{"formula": "SrNb8O14", "sg": "Pbam, orthorhombic", "case": "(110) surface plane, outermost layer half a layer of Sr2O2, subsurface Nb, from the bulk band edges", "xc": "r2SCAN meta-GGA", "ionization potential (IP) [eV]": 3.9}
{"formula": "Nb2OF8", "sg": "P2/c, monoclinic", "case": "H_i, under the most favorable growth conditions for the defect", "xc": "r2SCAN+rVV10 with HSE06 band edges", "formation energy at the VBM for charge state +1 [eV]": -3.52, "formation energy at the VBM for charge state 0 [eV]": 0.68, "formation energy at the VBM for charge state -1 [eV]": 7.00}
{"formula": "Ag2SnSe2S", "sg": "Cmc21", "case": "N on Se's site", "xc": "HSE06 hybrid DFT", "acceptor level (-/0) above E_v [eV]": 0.46, "acceptor level (-/0) below E_c [eV]": 0.35}
{"formula": "CuP15", "sg": "P-1", "case": "(1-10) surface, ending in 2 P over P, from the bulk band edges", "xc": "HSE06 hybrid DFT", "CBM depth below vacuum [eV]": 3.8}